Calculated properties

Q: What does r²SCAN+U give for nickel(III) oxide (R3̄c, no. 167)?
A: The net magnetic moment is 0.4 μB/atom.

Q: What does r²SCAN+U give for NiBaF₅ (P4/mmm, no. 123)?
A: The net magnetic moment is 0.0 μB/atom.

Task: estimate the r2SCAN result for PrAg4Zn (R3m) (remark: 4f moments left out).
Answer: net magnetic moment 0.0 μB/atom

Q: What does r2SCAN give for Ho2S3 (R-3)?
A: The formation energy is -2.4 eV/atom.

Q: What does r²SCAN+U give for MoWI₂Br₄ (Pmma, no. 51)?
A: The formation energy is -0.6 eV/atom.

Task: estimate the r2SCAN result for LuAcS3 (Cmcm).
Answer: mass that the first step gives off as S 5.1 %

Q: What does r²SCAN+rVV10 give for VNiK₂Cl₆ (I4/m, no. 87)?
A: The density is 2.97 g/cm³, the energy above competing phases is 34 meV/atom and the cohesive energy is 3.73 eV/atom.

Q: What does PBE give for CsZr2N3 (I4/mmm)?
A: The calculated least direct gap is 0.91 eV.